DFT results

Y2MgC2 (P-6m2, #187), Au on the Mg site (Au(Mg)), site fraction 1/7
functional: DFT (PBEsol)
ΔE_sub: 0.37 eV